r2SCAN+rVV10 run on clean Cu(110), full inhibitor layer of aniline (bound by aniline → C6H6N* + ½ H2), 1.08 nm² cell, 3.7 molecules per nm² finished: average N-Cu bond length to the surface = 1.98 Å, average C-Cu bond length to the surface = 2.29 Å, mean Bader charge of the largest adsorbed fragment of a molecule = -0.53 e, dipole moment change per cell with respect to the uninhibited surface (positive end outward = positive) = 0.37 e Å
r2SCAN + a Boltzmann size-effect model run on Al5Mo (space group R-3c), averaged over orientations, single crystal with fully diffuse surfaces (remark: not checked against measurements; its bulk resistivity comes from a calculation that missed its lab check) finished: square-wire resistivity at 295 K and 5 nm linewidth = 63.2 μΩ-cm, square-wire resistivity at 295 K and 10 nm linewidth = 41.5 μΩ-cm, square-wire resistivity at 295 K and 20 nm linewidth = 30.5 μΩ-cm, square-wire resistivity at 295 K and 50 nm linewidth = 24.0 μΩ-cm
HSE06 on r2SCAN geometries run on amorphous multicomponent oxide with In, Ga and Zn cations in a mole ratio of 5:1:6, Zn atom (neighbours O at 2.00, 2.00, 2.02, 2.05 and 2.44 Å; nearest metal Zn at 2.90 Å; 2.25 Å from the defect) at an O vacancy (charge +2; the missing O was bonded to 2 In and 2 Zn; nearest metals Zn at 2.3 Å, In at 2.4 Å, Zn at 2.5 Å, In at 2.6 Å and Zn at 3.0 Å) (remark: such values missed their lab check; a learned potential made the glass; the sign means little, as η is near 1) finished: electric quadrupole interaction constant C_Q(⁶⁷Zn) = -17.1 MHz, electric field gradient asymmetry parameter = 0.87
ωB97M-V/SMD//B3LYP-D4 run on the first intermediate in the aqueous cleavage of the Si-O bond of Si(OSiH3)(OH)2-OH (a cluster model of SiO2) by HF, 3 further explicit waters, etchant at 1 mol/L, associative path; at this point: adduct finished: Si(central)–O(leaving) Wiberg index = 0.67, IAO partial charge of the central Si = 1.91 e, IAO charge on the leaving O = -0.88 e, Wiberg bond order (WBO) of the new silicon–fluorine bond = 0.48
rev-vdW-DF2 run on a single Co adatom on bare GaAs(110), including any reaction with the surface (remark: the same calculation in r2SCAN+rVV10 missed its lab check; it reacts with the surface, and a lower structure may well be missing) finished: adsorption energy relative to the isolated gas-phase atom (positive = exothermic) = 3.35 eV
r2SCAN ΔSCF on r2SCAN+rVV10 geometries run on p(2×1)-O/Mo(110) (0.5 ML, threefold hollow), C atom (in C6H13S; bonded to 2 H, C and S) of reacted HexSH (split into C6H13S (on Mo) and H (on Mo)), coverage 0.89 per nm² (remark: its lab check passed, but had no case like this; other products may be lower) finished: C 1s BE (vs. EF, one-point calibration to experiment) = 284.56 eV
B2GP-PLYP-D3(BJ)//ωB97X-D3(BJ) run on reaction IrO2(g) + e⁻ → IrO(g) + O⁻(g) (remark: not checked against measurements; includes a large, rough spin-orbit shift; a ground state's spin is unsure) finished: thermochemical onset at 0 K = 4.40 eV
CCSD(T)//PBE0-D3(BJ) run on the gas-phase reaction Ti(NMe2)3(OiPr) → TiH(NMe2)3 + Me2CO (remark: not checked against measurements) finished: enthalpy of reaction at 298 K = 218.4 kJ mol⁻¹
r2SCAN+rVV10 run on amorphous SiO2 after drying (1.4 free OH/nm², with strained, exposed Si), band of the bend of OH bonded to Si (mixed with the Si-O stretch of OH bonded to Si; the lower in wavenumber of 2 such; one mode per cell), 1.5 nm² cell (remark: one small patch, and a learned potential made the glass) finished: contrib. of named motion to band = 63 %
r2SCAN-D4//ωB97X-D3(BJ) run on gas-phase dissociation ZnMe(OiPr) → ZnMe + OiPr (remark: not checked against measurements) finished: bond dissociation energy at 0 K = 3.65 eV
r2SCAN run on zinc-blende SiGe, interstitial oxygen atom (O_i), an ordered alloy, charge 0, Cs symmetry, atom: the defect's O, with 1 Si and 1 Ge as neighbours finished: ∠Si–O–Ge = 145 degrees
r2SCAN run on hydrogen interstitial defect in a-In-Ga-O, In/Ga = 1/2 (remark: a learned potential made the glass; the activation energy is too high, to judge by measurements) finished: σ(Em) for long-range migration from the deepest site, over samples, q = +1 = 0.16 eV
r2SCAN with semicore states run on amorphous In-Ga-Zn oxide (In:Ga:Zn = 1:3:2), O atom (bonded to 1 In, 1 Ga and 1 Zn at 1.83 to 2.08 Å), defect-free, quenched sample 7 (remark: such values missed their lab check; a learned potential made the glass) finished: ¹⁷O QCC (C_Q) = 4.98 MHz
B2GP-PLYP-D3(BJ)//ωB97X-D3(BJ) run on dissociation of gaseous Mo(CO)3(PH3) into Mo(CO)2(PH3) and CO (remark: not checked against measurements) finished: bond dissociation energy at 0 K = 2.01 eV
DD-PBE0 run on O-site F in amorphous In-Zn mixed oxide ([In]:[Zn] = 1:3), at an O site originally bonded to Zn at 1.95 Å, Zn at 2.00 Å, Zn at 2.03 Å, In at 2.05 Å, Fermi level at the conduction band minimum, against ½F2 and ½O2 (remark: a learned potential made the glass; not checked against measurements; one site in one model; includes a lasting rearrangement of the glass) finished: formation energy in charge state -1 = 1.74 eV
scalar-relativistic r2SCAN run on an isolated pair of neutral Fe and Ag atoms, lowest electronic state found, classical scattering by the repulsive part of the potential, Fe striking Ag at rest, by laboratory energy (remark: not checked against measurements) finished: nuclear contribution to the stopping cross section at 152 eV = 278 eV Å², nuclear contribution to the stopping cross section at 455 eV = 516 eV Å², nuclear contribution to the stopping cross section at 1518 eV = 951 eV Å², nuclear contribution to the stopping cross section at 4553 eV = 1540 eV Å²